Within HISS, an unsaturated bond on Si coordinated by two Si atoms and one O atom close to where the HfO2/SiO2 film meets the Si(001) surface (model 2) (0.5 Å into the Si from interface 1, the upper (001) face of Si against SiO2, total charge -1, reaction: Si-H + H in a bond of the channel → bare Si + H2) (remark: one path at one site in one model; the bonds that change differ from those named; an end point may not be fully relaxed; the reactants have a lower arrangement; the products have a lower arrangement; the same calculation in HSE06 missed its lab check) is found to have a reaction energy (negative = exothermic) of 0.26 eV.

AlH(CH3)2_ads → AlH(CH3)_ads + CH3_ads on CuAl2(001) (θ phase, Al termination, 9.6 preadsorbed Cl/nm²) (supercell area of 1.46 nm²) was studied in harmonic transition-state theory on RPBE//rev-vdW-DF2 (remark: the surface itself rearranges; the layer rearranges into a higher form than its reference, and a lower one may exist; the layer has a lower arrangement that the search missed; the barrier may be too high, as the path starts above the reactants' lowest state; may include a further rebuilding of the surface), where its base-10 logarithm of the forward reaction rate constant in s⁻¹ at 200 °C equals -3.5, its base-10 logarithm of the forward reaction rate constant in s⁻¹ at 300 °C equals -1.0 and its base-10 logarithm of the forward reaction rate constant in s⁻¹ at 400 °C equals 0.8.

amorphous indium gallium zinc oxide (In:Ga:Zn = 1:4:1 in atomic ratio) with interstitial chlorine (site mean) was studied in DD-PBE0 (remark: a learned potential made the glass; not checked against measurements; a lower hop is often missed; one hop doesn't show how mobile it is), where its lowest single-jump migration energy of Cl (charge -1) equals 1.51 eV.

Chromium on the indium site in ordered In0.25Al0.75As (space group P-43m, cubic) (alloy with ordered site occupancies) was studied in r2SCAN with HSE06 band edges (remark: less sure for a partly filled d or f shell; a charge may not be stable; this method missed its lab check), where its (−/2−) defect level above the top of the valence band equals 1.90 eV and its (−/2−) defect level below the bottom of the conduction band equals 0.25 eV.

Within r2SCAN+rVV10, substitutional Ru at a Si site of the coincidence interface joining Si-terminated CoSi2(111) to two graphene layers (interfacial area of 1.10 nm² per solute, 3:7 surface-cell matching, rotated 10.9°, strains of 0.1% and 0.1% applied to the graphene) (remark: not checked against measurements; an idealized interface, with no sites tried inside the graphene) is found to have a free-surface segregation energy from a substitutional site in bulk CoSi2 (negative if bound), solute on the CoSi2 fracture surface of -0.70 eV.

a chromium adatom on palladium (100) was studied in GGA-PBEsol (remark: the same calculation in r2SCAN+rVV10 missed its lab check on metal adatoms), where its adatom binding energy relative to the free atom (negative = bound) equals -3.975 eV.

The band of the bend of OH bonded to Si (the higher in wavenumber of 2 such; one mode per cell) at the reacting site before the step O-Ru(EtCp)* + N2H4 → O-Ru(NHNH2)* + EtCpH (earlier: Ru(EtCp)(dmpd) binds at O-H and loses dmpd as Hdmpd; dmpd = 2,4-dimethylpentadienyl) on α-cristobalite SiO2(101) slab bearing 4.9 single silanols (≡Si-OH) per square nanometer of surface (1.6 nm² surface cell) was studied in GGA-PBEsol (remark: not checked against measurements; another conformer than in r2SCAN+rVV10; rough, from few k-points), where its IR intensity per cell summed over both in-plane directions equals 20 km/mol.

Within HSE06-D3//r2SCAN+rVV10, SiF4 adsorbed on bare hexagonal La2O3(0001) (undissociated, 0.83 molecules/nm²) (remark: not checked against measurements) is found to have an electronic adsorption energy ΔE_ads, exothermic negative of -2.08 eV.

The reaction AsH2* → AsH* + H* (decomposition of an adsorbed fragment; the group's H moves to a surface Ge atom that is two bonds from its site, and its As atom bonds to a surface Ge atom that is two bonds from its site) at the two atoms of one dimer (Ge-AsH2 and Ge-H) on otherwise clean Si(001)-(2×1) with all first-layer atoms being Ge (2.36 nm² supercell) was studied in r2SCAN+rVV10 (remark: a bare dimer is flat rather than buckled in some state; its electronic state is in doubt), where its ZPE contribution to the activation energy equals -0.10 eV.

Within LAK on r2SCAN geometries, an O atom (bonded to 3 Ga; 3.84 Å from the defect) at interstitial H (charge +1; as a hydroxyl; nearest metals Ga at 2.3 Å, Zn at 2.4 Å, Zn at 2.8 Å, Ga at 3.0 Å and Ga at 3.3 Å) in amorphous oxide of Ga and Zn in the atomic ratio 5:1 (remark: such values missed their lab check; a learned potential made the glass) is found to have an oxygen-17 quadrupolar coupling C_Q of 5.40 MHz.

A defect pair of yttrium on the hafnium site and the oxygen vacancy in HfSiO4 (space group I41/amd, tetragonal) (net charge +1 e) was studied in r²SCAN, where its Bader charge of one O atom 3.3 Å from the defect center equals -1.48 e, its mean Bader charge on 2 O atoms at 3.4 Å from the defect centre equals -1.48 e, its Bader charge of one Si atom 3.5 Å from the defect center equals 3.16 e, its Bader charge of one O atom 3.5 Å from the defect center equals -1.52 e, its Bader charge of one O atom 4.5 Å from the defect center equals -1.47 e and its Bader charge of one Hf atom 4.8 Å from the defect center equals 2.70 e.

an N vacancy near the interface of Al2SiO5 on GaN(0001) (3.5 Å into the GaN from interface 2, the N face, (000-1), of GaN against Al2SiO5, at a site bonded to 4 Ga) was studied in r²SCAN (remark: one site in one model; the same calculation in HSE06 missed its lab check), where its effective correlation energy U (negative for negative-U behavior), charge state 0 equals -0.08 eV.